DFT results

When gaseous Ti(OMe)3(SMe)⁺ (doublet, cation of: (methanethiolato)trimethoxotitanium) is calculated with ωB97X-D3(BJ), the largest O–Ti–S bond angle is 104 deg.